Calculated properties

crystal; case; theory; result
gaseous GeCl3(OH); name: trichloro(hydroxy)germane; ωB97X-D3(BJ); "Hirshfeld charge of the germanium atom 0.48 e; minimum Hirshfeld atomic charge q(Cl) -0.12 e; maximum Hirshfeld partial charge among the Cl atoms -0.10 e; Hirshfeld charge on the OH ligand -0.13 e"
gaseous GeH2(OH2)⁻; doublet, in loosely held pieces, anion of: aquadihydridogermanium; ωB97X-D3(BJ); "Hirshfeld charge of the germanium atom -0.54 e; Hirshfeld N_α − N_β for the Ge atom 0.93"